Calculated properties

According to rev-vdW-DF2, Cl adatom on bare TiN(111), Ti-terminated (remark: the program warned about an electronic state) has a shortest interatomic distance to Ti at the equilibrium adsorption site (lowest in energy) of 2.50 Å, a Δz from the clean surface's topmost atom, at the most stable binding site of 1.80 Å, a Bader partial charge at the energetically preferred site of -0.78 e and an abs(ms) of the adatom from Hirshfeld partitioning, lowest-energy adsorption site of 0.07 μB.
According to DFT-PBEsol, a ruthenium adatom on titanium (0001) (remark: the program warned about an electronic state) has a shortest interatomic distance to Ti at the equilibrium adsorption site (lowest in energy) of 2.32 Å, a Δz from the clean surface's topmost atom, at the most stable binding site of 1.53 Å and an abs(ms) of the adatom from Hirshfeld partitioning, lowest-energy adsorption site of 0.00 μB.